Y3C [C2/m] / rev-vdW-DF2 / enthalpy of formation: -0.23 eV per atom
(001) VNiNa2F7 surface [Imma] / DFT-r2SCAN / E_vac − E_VBM: 4.73 eV
ZrMnO3 [R-3] / DFT-HSE06 / largest site-resolved magnetic moment: 4.24 μ_B / μ_0M: 0.00 T / energy of the lowest non-ferromagnetic order relative to the ferromagnetic state: -16 meV per magnetic atom
(31-1) GaCoCe surface [C2/m], nonmagnetic calculation / DFT-r2SCAN / surface formation energy: 1.17 J/m^2
CuLaTeS [P21/c] / r2SCAN+rVV10 / enthalpy of formation: -1.52 eV per atom
V4GaC3 [P63/mmc], dilute O solute / DFT-r2SCAN / solution energy of O on the C site: -2.97 eV / enthalpy of solution of O substituting for C at the solubility limit: 0.69 eV / misfit volume of substitutional oxygen on the carbon sublattice: 1.7 Å³
(011) InCu5Th surface [Pnma] / DFT-r2SCAN / E_ads(H) from r2SCAN: -0.63 eV / r2SCAN-calculated adsorption energy E_ads for CH3: 0.21 eV / E_ads(H) − E_ads(CH3) (r²SCAN): -0.84 eV
In5CuTe8 [P-42m] / r2SCAN+rVV10 / mean atomic volume: 34.2 Å3/atom
LaWBO6 [P21], neutral O vacancy / DFT-r2SCAN / total magnetic moment change ΔM upon vacancy formation: 0.00 μ_B
Ga2SeS [Pnma] / r2SCAN+D4 / interlayer sliding barrier: 1.29 meV/Å^2
bixbyite indium oxide, Cu_i center / the study of a defect in DD-RSH-CAM (with r2SCAN's lattice and size correction) / distance of the deepest charge transition level from the closer band edge, calculated with DD-RSH-CAM: 0.59 eV
Rb2TiO8P2 [Pnma] / DFT-HSE06 / computed E_g^dir: 5.80 eV
rutile titanium dioxide / r2SCAN+rVV10 / magnetic moment: 0.00 Bohr magnetons per atom
NbNiLiO4 [P4322] / r2SCAN+U / mean atomic volume: 11.0 Å3/atom
Pt7Co5 [Cm] / DFT-r2SCAN / degree of elongation of the equilibrium particle shape: 1.028 / particle flatness (Wulff model): 1.03 / fraction of the Wulff shape covered by the predominant {hkl} family: 32 % / area-weighted mean surface energy from the Wulff construction: 1.85 J/m^2 / nanoparticle formation energy (size 5 nm): 0.104 eV per atom / Wulff crystal sphericity: 0.93
CaMg2Pt [Cmcm], (010) surface / DFT-r2SCAN / E_vac − E_F: 2.79 eV